An isolated sheet of zirconium vanadium tin selenide ZrV₂SnSe₈ (space group C2, no. 5) (2-layer slab) was studied in r2SCAN+D3(BJ), where its largest spin moment on one atom equals 1.357 μB.
The (11-20) surface plane of U-Au-Sn compound UAuSn (space group P6₃/mmc, no. 194) (5.0 Å thick film) was studied in PET-OMat-S (machine-learned potential), where its surface energy equals 0.8 J/m2.
the indium gallium antimonide In₆GaSb₇ (space group P1, no. 1) was studied in optB88-vdW, where its calculated gap between filled and empty levels equals 0.019 eV.
The (11-20) surface plane of cesium sodium cadmium antimonide CsNaCd₂Sb₂ (space group P-3m1, no. 164) (9.7 Å thick film) was studied in r2SCAN+D3(BJ)-ATM, where its electron affinity equals 2.7 eV.
Within HSE, the magnesium telluride MgTe (space group P4₂/mnm, no. 136) (remark: doubtful: the cell is unstable against strain in DFT) is found to have an elastic constant C44 of 10.93 GPa and a Poisson's ratio (Hill average) of 0.414.
A neutral Se vacancy in CuHg2GaSe4 (space group I-42m) (32-atom cell, from the pure elements) was studied in SCAN+rVV10 (remark: doubtful: it includes the strain energy of another functional's geometry), where its formation energy equals 2.0 eV.
the Ti-Ta-Nb compound TiTa₆Nb₂ (space group P-3m1, no. 164) was studied in r²SCAN, where its density of states within about 0.4 eV of the Fermi level equals 1.327 states/eV per atom.
Within r²SCAN, the (110) surface plane of Fe-Ni-Al compound Fe₄NiAl₅ (space group P4/mmm, no. 123) (8.1 Å thick film) (remark: doubtful) is found to have a work function of 4.5 eV.